{"formula": "rhombohedral Ga4Al3As3Sb4", "sg": "R3m", "xc": "r2SCAN+D3(BJ)", "V/N [Å3/atom]": 26.0}
{"formula": "tetragonal Sr2Mn2OTe2F2", "sg": "I4/mmm", "xc": "HSE06", "V/N [Å3/atom]": 20.4}